| compound | symmetry | theory | largest lasting moment of a d shell in the paramagnet [μB] | largest instantaneous moment of a d shell [μB] | mass enhancement of the quasiparticles |
|---|---|---|---|---|---|
| Ta2Cr3Ru | R-3m | PBEsol+DMFT | 0.350 | 1.999 | 1.228 |